Crystal, Symmetry, System, Method, Remark, Result
AgAuCdGeTe4, I-4, -, DFT-PBEsol, -, volume 31.1 Å³ per atom
CuNiO2, C2/m, "+1% biaxial strain in the (001) plane, other dimensions held", DFT-r2SCAN, doubtful, "largest spin moment on one atom 1.565 μB; energy relative to the unstrained cell 2.421 meV/atom; mean in-plane stress, positive in tension 3.990 GPa"
Sc4Sb3S, Cmmm, -, MACE-MPA-0 (machine-learned potential), -, volume 23.7 Å³ per atom
ordered BCl₁.₅I₁.₅, "P6̄, No. 174", -, DD-PBE0, -, theoretical band gap 5.40 eV
Ge₃C, "R3m, No. 160", -, PET-OMat-S (machine-learned potential), -, formation energy 0.55 eV per atom
MgInAlSeS3, P1, -, DFT-PBEsol, -, theoretical band gap 2.23 eV
Ba₂MnZn₂As₂O₂, "I4/mmm, No. 139", -, r²SCAN+rVV10, -, volume 19.0 Å³ per atom
Zn₃STeSe, "Cc, No. 9", -, r²SCAN+D4, doubtful: it includes the strain energy of another functional's geometry, energy of mixing from Zn3SSe2 and Zn3STe2 in the Cc structure 8.959 meV/atom
ordered CuAlSe₀.₅S₁.₅, "Pm, No. 6", -, DFT-r2SCAN, -, hole mass (harmonic mean over directions) 1.081 m_e; highest zone-centre vibration of the computed cell 500.4 cm⁻¹; energy of mixing from CuAlSe2 and CuAlS2 in the P42/m structure 0.614 meV/atom
ordered Sc₀.₇₅In₀.₂₅N, "Pmmm, No. 47", +1.2% biaxial strain in the (010) plane, DFT-r2SCAN, -, longest distance from Sc to its first shell of neighbours 2.309 Å; strain normal to the (010) plane -0.823 %
alpha-AgAlO₂, -, +4.5% shear strain between [0001] and [11-20], r²SCAN+D4, -, mean electronic relative permittivity 5.319; long-wavelength refractive index (mean over directions) 2.306
Ru₃Sb, "P6₃/mmc, No. 194", -, DFT-PBEsol, without LO-TO splitting, highest zone-center phonon 240 cm⁻¹
AuSnSb₂, "Cmmm, No. 65", at 0.5 GPa, DFT-PBEsol, -, lattice constant a 5.871 Å; lattice constant b 8.227 Å; lattice constant c 4.149 Å; density 9.267 g/cm³; mean distance to the nearest neighbour 2.806 Å; shortest distance from Au to its first shell of neighbours 2.763 Å
CsNa₂P, "Pmmn, No. 59", -, DFT-HSE06, without LO-TO splitting, highest zone-center phonon 229 cm⁻¹
ε-Cu3Sn, Pmmn, +0.8% biaxial strain in the (001) plane, SevenNet-l3i5 (machine-learned potential), -, lowest optical phonon at the zone centre (negative if imaginary) 75.11 cm⁻¹
NaCuGaBO4, I-4, -, PBEsol+D3(BJ), doubtful: it includes the strain energy of another functional's geometry, formation energy -1.71 eV per atom